Calculated properties

MgCd3STe3 (Amm2) was studied in DFT-PBEsol, where its incompressibility equals 43 GPa. BeAl$_{2}$Se$_{4}$ (I$\bar{4}$) was studied in r²SCAN+rVV10, where its electron effective mass equals 0.37 m0.